First-principles data

compound & symmetry & functional & result \\
\hline
Si4Ge3Sn & P3m1 & BLYP & density of states within about 0.2 eV of the Fermi energy 0.041 states/eV per atom \\
B2 IrAl & Pm$\bar{3}$m & r2SCAN & isotropic Poisson ratio (VRH) 0.315; longitudinal sound velocity v$_{l}$ (polycrystalline) 5.375 km/s; polycrystalline transverse sound velocity 2.792 km/s; θ$_{D}$ from the mean sound velocity 390.8 K \\